Compound & Case & Theory & Remark & Thermochemical threshold E$_{th}$(0 K) [eV] \\
\hline
dissociative electron attachment to gas-phase GeH$_3$(SiH$_3$) forming SiH$_3$⁻ and GeH$_3$ & - & ωB97M-V//ωB97X-D3(BJ) & not checked against measurements & 1.66 \\
gas-phase reaction e + Zr(SiCl$_3$)Cl$_3$ → Zr(SiCl$_3$)Cl$_2$⁺ + Cl + 2e with rearrangement of the fragment ion & - & B2GP-PLYP-D3(BJ)//ωB97X-D3(BJ) & not checked against measurements & 11.37 \\
gas-phase dissociative ionization e⁻ + FeCp(SiH3)(CO) → Fe(SiH3)(CO) + Cp⁺ + 2 e⁻ & - & ωB97M-V//ωB97X-D3(BJ) & not checked against measurements & 11.44 \\
the gas-phase dissociative ionization e⁻ + InMe2(OMe) → InMe2⁺ + OCH3 + 2 e⁻ & - & r2SCAN-D4//ωB97X-D3(BJ) & not checked against measurements & 9.05 \\
gas-phase dissociative ionization e⁻ + MoCl(PMe3) → Mo(PMe3)⁺ + Cl + 2 e⁻ & - & ωB97M-V//ωB97X-D3(BJ) & not checked against measurements & 9.92 \\
the gas-phase dissociative ionization e⁻ + Mo(vinyl)F5 → Mo(vinyl)F4⁺ + F + 2 e⁻ & - & B2GP-PLYP-D3(BJ)//ωB97X-D3(BJ) & not checked against measurements & 12.12 \\
gas-phase dissociative electron attachment e⁻ + WOCl4(NCMe) → WOCl3(NCMe) + Cl⁻ & NCMe: acetonitrile & ωB97M-V//ωB97X-D3(BJ) & not checked against measurements & -1.21 \\
gas-phase dissociative electron attachment e⁻ + GaHMeCl → GaHCl + CH3⁻ & - & r2SCAN-D4//ωB97X-D3(BJ) & not checked against measurements & 3.07 \\